First-principles data

At the DD-PBE0 on HSE06 geometries level, a substitutional Cd atom in silicon (charge +1, spin 3/2, about Td symmetry, nucleus: Si with 4 Si at 2.35 to 2.36 Å, 9.73 Å from the atom with the most spin, mean of 12 alike) shows a net spin on the atom (in its Voronoi cell) of 0.011 electrons.
At the r2SCAN on HSE06 geometries level, N on C's site next to interstitial N in 4H-SiC [P63mc] (4H polytype, charge +1, spin 1/2, on the quasi-cubic site of C, about Cs symmetry, nucleus: C with 4 Si at 1.85 to 1.89 Å, 2.77 Å from the atom with the most spin, mean of 2 alike) shows a net spin on the atom (in its Voronoi cell) of 0.025 electrons.
According to r2SCAN on HSE06 geometries, a pair made of Hf-site Mg and a missing O atom in monoclinic hafnium oxide [P21/c] (charge +1, spin 1/2, on the O site with 3 Hf at a mean 2.08 Å, about C1 symmetry, nucleus: O with 3 Hf at 2.04 to 2.17 Å, 2.58 Å from the atom with the most spin) (remark: this charge is never the stable one) has a net spin on the atom (in its Voronoi cell) of 0.089 electrons.
At the PBEsol on HSE06 geometries level, a pair made of Si-site B and Si-site C in β-silicon nitride (charge +1, spin 1, about Cs symmetry, nucleus: Si with 4 N at 1.70 to 1.81 Å, 1.81 Å from the atom with the most spin) shows a net spin on the atom (in its Voronoi cell) of 0.012 electrons.